DFT results

formula, symmetry, system, functional, remark, result
potassium copper phosphate (KCuPO₄), Cmce, evaluated at temperature T = 300 K, DFT (r2SCAN), -, intragranular κ_lat along the a axis (grain size 100 nm) 2.8 W/mK; intragranular κ_lat along the b axis (grain size 100 nm) 1.4 W/mK; lattice thermal conductivity along the c axis within a single 100 nm grain 0.91 W/mK
WO₂F, C2/c, evaluated at temperature T = 600 K, r2SCAN+U, -, median phonon mean free path for heat conduction 4.4 nm; thermal-conductivity-weighted median phonon group velocity 4.3 km s⁻¹; median phonon scattering time for heat-carrying modes 0.81 ps
LaCrSe₃, Pnma, -, DFT (r2SCAN), -, average volume per atom 22.8 A^3/atom
Tl3VO4, Imm2, -, DFT (r2SCAN), signs depend on the cell's orientation, electronic term of the EO tensor element r23 -0.64 pm/V; electronic term of the EO tensor element r42 -0.70 pm/V; electronic term of the EO tensor element r33 -0.17 pm/V; electronic term of the EO tensor element r13 0.35 pm/V; electronic term of the EO tensor element r51 0.38 pm/V
LaGaSe2, Cm, at 600 K, r2SCAN+rVV10, -, phonon frequency at 50% of cumulative κ_lat (grain size 100 nm) 49 1/cm; phonon frequency at 90% of cumulative κ_lat (grain size 100 nm) 110 1/cm
AlCr3VS8, R3m, at 600 K, DFT (r2SCAN), -, κL along a 4.1 W/mK; lattice thermal conductivity along the b axis 4.1 W/mK; lattice thermal conductivity along [001] 3.5 W/mK
KErTe₂, R3̄m, -, r2SCAN+rVV10, -, vibrational free energy F_vib at T = 50 K 18 meV atom⁻¹; vibrational free energy F_vib at T = 100 K 10 meV atom⁻¹; vibrational free energy F_vib at T = 200 K -19 meV atom⁻¹; vibrational free energy F_vib at T = 298 K -60 meV atom⁻¹; vibrational free energy F_vib at T = 600 K -230 meV atom⁻¹; vibrational free energy F_vib at T = 1000 K -516 meV atom⁻¹
Ba(BF₄)(PF₆), P6̄2m, -, DFT (r2SCAN), has imaginary modes, lowest phonon frequency ω_min (imaginary shown as negative) -40 1/cm; ω_max 1150 1/cm; maximum longitudinal phonon frequency at the Gamma point 1134 1/cm